First-principles data

With r²SCAN+rVV10, we obtain for MgCp2 adsorbed on hydroxylated monoclinic HfO2(-111), with 2.3 terminal OH, 2.3 bridging OH and 2.3 H2O per nm² (molecular adsorption, coverage 0.76 nm⁻²) (remark: partly dissociated, with a bond stretched by over 18%; a bond of the surface opens) a shortest C(adsorbate)-Hf(surface) bond length of 2.72 Å, a shortest Mg(adsorbate)-O(surface) bond length of 2.00 Å, a largest change in magnesium-carbon bond length on adsorption of 1.950 Å and a maximum adsorption-induced C–C bond length change of 0.017 Å.